Calculated properties

triclinic AsBr5Cu2 (P1) by HSE06 -> calculated Eg 1.8 eV
orthorhombic B3Cl6H6N3 (Pnma) by HSE06 -> calculated Eg 7.4 eV
cubic LiPtRhSi (F-43m) by HSE06 -> calculated Eg 0.0 eV
cubic CGa2Nb4 (Fd-3m) by r2SCAN -> calculated Eg 0.0 eV